Calculated properties

* Au2Ag3 in R-3m, rhombohedral, (0001) surface plane, 11.8 Å film: DFT-r2SCAN mean distance to the nearest neighbour 2.896 Å, distance between the film's outermost nuclei 9.440 Å, shortest distance between two atoms 2.887 Å
* HfRhAs in P-62m, hexagonal, (10-10) surface plane, 11.4 Å film: DFT-r2SCAN mean distance to the nearest neighbour 2.586 Å, distance between the film's outermost nuclei 10.05 Å, shortest distance between two atoms 2.471 Å
* LaAg4Al2 in I4/mmm, tetragonal, (100) surface plane, 7.0 Å film: DFT-r2SCAN mean distance to the nearest neighbour 2.777 Å, distance between the film's outermost nuclei 6.136 Å, shortest distance between two atoms 2.706 Å
* Ga5N2P2Sb in R3m, (11-20) surface, 5.5 Å film: DFT-r2SCAN mean distance to the nearest neighbour 2.112 Å, distance between the film's outermost nuclei 4.911 Å, shortest distance between two atoms 1.865 Å
* HfTi2C2N in I4mm, (110) surface, 6.6 Å film: DFT-r2SCAN mean distance to the nearest neighbour 2.118 Å, distance between the film's outermost nuclei 4.601 Å, shortest distance between two atoms 2.022 Å
* La2Y2Ge2O in I4/mmm, tetragonal, (100) surface plane, 11.3 Å film: DFT-r2SCAN mean distance to the nearest neighbour 2.676 Å, distance between the film's outermost nuclei 9.599 Å, shortest distance between two atoms 2.265 Å
* Fe2CoPt2Ni in P4mm, (110) surface, 7.5 Å film: DFT-r2SCAN mean distance to the nearest neighbour 2.505 Å, distance between the film's outermost nuclei 5.763 Å, shortest distance between two atoms 2.336 Å
* MnNi5 in Cmmm, orthorhombic, (010) surface plane, 20.9 Å film: DFT-PBEsol mean distance to the nearest neighbour 2.438 Å, distance between the film's outermost nuclei 19.06 Å, shortest distance between two atoms 2.404 Å